DFT results

crystal  symmetry  functional  plasma frequency ω_p [eV]  v_F,rms [×10⁵ m/s]  ρ_0λ product [×10⁻¹⁶ Ω m²]  lowest free-carrier plasma energy [eV]  maximum plasma frequency [eV]  ρλ along the most favorable axis [×10⁻¹⁶ Ω m²]
IrZn3  Pmmn  r2SCAN meta-GGA  5.20  6.58  12.6  4.28  6.34  8.98
ScFeC  C2/m  r2SCAN meta-GGA  2.81  2.99  19.7  1.70  3.69  12.1
Ca2Zn2Sn3  Cmcm, no. 63  r2SCAN meta-GGA  3.01  5.66  35.4  1.95  3.86  22.9
TaNiB2  Pnma  r2SCAN meta-GGA  3.10  4.19  22.4  1.97  3.90  14.9
TaFe2Pt  I-4m2, no. 119  r2SCAN meta-GGA  4.36  3.82  11.9  4.05  4.51  11.8
Sr2ScCrAsO3  P4/nmm, no. 129  r2SCAN meta-GGA  1.71  2.84  50.5  0.09  2.09  33.8
Ca2NiAl4Si2  I4/mmm, no. 139  r2SCAN meta-GGA  2.27  3.07  36.8  1.49  2.57  31.2
Hf2Pd4Au3  C2/m  r2SCAN meta-GGA  3.65  4.53  18.0  3.18  4.03  14.7